the reaction MoCp(CO)(NO)* → MoCp(NO)* + CO* on Mo(110) was studied in rev-vdW-DF2, where its Mo-C distance in the transition state (breaking bond) equals 2.98 Å, its magnitude of the transition state's imaginary frequency (rigid slab) equals 49 cm-1, its net Bader charge on the adsorbate in the transition state equals -1.62 e and its zero-point correction to the forward barrier equals 0.00 eV.
Within LAK on r²SCAN geometries, a Ga atom (bonded to 4 O; 2.72 Å from the defect) at an O vacancy holding one H (charge +1; as H on metal; the missing O was bonded to 1 In and 2 Ga; nearest metals Ga at 1.8 Å, In at 2.0 Å, Ga at 2.7 Å, Ga at 3.0 Å and In at 3.2 Å) in a-InGaO (In:Ga = 1:1) (remark: such values missed their lab check; a learned potential made the glass) is found to have a quadrupole coupling C_Q of ⁷¹Ga of -26.0 MHz.
MgAg2In in Fm-3m was studied in DFT-PBEsol (remark: not checked against measurements; the lattice has imaginary phonons at 295 K in one or more functionals), where its Fermi surface area summed over both spins equals 25.8 Å⁻², its mean Fermi velocity equals 14.1 ×10⁵ m/s and its density of states at the Fermi level equals 0.210 states/(eV atom).
Within transition-state theory on r²SCAN+rVV10, the reaction Si-H + HF → Si-F + H2 of one molecule with one Si-H bond in a-Si:H (10% H, H12Si108 cell) (at one 1.5 Å bond picked for a low product, with the attacked Si bonded to 1 H and 3 Si, and the leaving H to 1 Si) (remark: not checked against measurements; a learned potential made the glass; no tunnelling or back reaction) is found to have a log10 of the prefactor in s⁻¹ (including the zero-point term, 25 °C) of 13.7, a log10 of the rate constant in s⁻¹ (once the molecule is beside the bond, 400 °C) of 2.1, a log10 of the prefactor in s⁻¹ (including the zero-point term, 400 °C) of 12.9, a log10 of the rate constant in s⁻¹ (once the molecule is beside the bond, 900 °C) of 6.4 and a log10 of the prefactor in s⁻¹ (including the zero-point term, 900 °C) of 12.6.
Within HSE06 on r²SCAN geometries, a Zn atom (neighbours O at 1.97, 1.98 and 2.01 Å; H at 1.67 Å; nearest metal Zn at 2.69 Å; 1.67 Å from the defect) at interstitial H (charge -1; as H on metal; nearest metals Zn at 1.7 Å, Zn at 1.7 Å, Zn at 2.6 Å, Zn at 2.6 Å and Zn at 2.7 Å) in amorphous In-Zn oxide (In:Zn = 1:3) (remark: such values missed their lab check; a learned potential made the glass; usually not the lowest form at this charge) is found to have a quadrupole coupling C_Q of ⁶⁷Zn of 11.6 MHz and a field-gradient asymmetry η of 0.36.
monoclinic NbSe3 in #11 (r2SCAN structure, axes b < a < c) was studied in DFT-r2SCAN (remark: without dispersion, so weakly bound layers or chains may lie too far apart), where its mean Fermi velocity equals 4.04 ×10⁵ m/s.
gaseous LaCl2⁻ (singlet, anion of: lanthanum dichloride) was studied in ωB97X-D3(BJ), where its harmonic wavenumber (mode 1 of 3 in ascending order) equals 43 cm-1, its harmonic wavenumber (mode 2 of 3 in ascending order) equals 287 cm-1 and its harmonic wavenumber (mode 3 of 3 in ascending order) equals 299 cm-1.
Al(N(CH3)2)2(Me-amd) adsorbed on Al-terminated RuAl(100) (Me-amd: N,N'-dimethylacetamidinate) was studied in r²SCAN+rVV10//rev-vdW-DF2 (remark: the same calculation in rev-vdW-DF2 missed its lab check on binding energies), where its harmonic free energy of adsorption at 10 Pa (200 °C) equals -1.02 eV, its harmonic free energy of adsorption at 10 Pa (300 °C) equals -0.62 eV and its harmonic free energy of adsorption at 10 Pa (400 °C) equals -0.22 eV.